Calculated properties

Task: estimate the r2SCAN result for a Si vacancy near the interface of nitrided SiO2 on Si(110) (Δz = 8.4 Å into Si from interface 1, site with coordination 4 (all Si)) (remark: one site in one model; the same calculation in HSE06 missed its lab check).
Answer: effective Hubbard correlation energy U of the defect at charge +1 0.22 eV, effective Hubbard correlation energy U of the defect at charge 0 0.51 eV, effective Hubbard correlation energy U of the defect at charge -1 0.16 eV and effective Hubbard correlation energy U of the defect at charge -2 0.68 eV

Task: estimate the r2SCAN ΔSCF result for C on O's site next to interstitial Li in monoclinic HfO2 in P21/c (charge -1, on the O site with 4 Hf at 2.14 to 2.25 Å, atom: Li with 4 O at 1.84 to 2.13 Å, 1 C at 2.13 Å and 3 Hf at 2.40 to 2.83 Å, part of the defect) (remark: such values missed their lab check, which had only other elements).
Answer: Li 1s core-level shift with respect to Li_Hf in the -3 charge state -0.04 eV, Li 1s initial-state CLS vs. Li_Hf (q = -3) 0.96 eV and final-state component of the Li 1s CLS (vs. Li_Hf with q = -3) -1.00 eV

Q: What does r2SCAN give for the bound Br–vacancy pair, with the vacancy on the Rh site, in rhodium aluminide in No. 221 (Br adjacent to 8 Al and 6 Rh)?
A: The d$_{min}$(Br-Al) is 2.67 Å, the d$_{min}$(Br-Rh) is 3.05 Å and the off-center displacement of Br from the vacancy at the nearest ideal Rh site is 0.00 Å.

Q: What does HSE06 give for interstitial iron diffusion in θ-aluminum(III) oxide in No. 12 (path: the lowest for long-range travel along one line, charge +3) (remark: a rival form or path lies close; the supercell may bias an open shell's anisotropy; not checked against measurements)?
A: The rate of change of the diffusion barrier with equibiaxial tensile strain in the (001) plane is -26 meV/% and the strain derivative of the migration barrier for uniaxial stress along [100] (tensile strain positive) is 0 meV/%.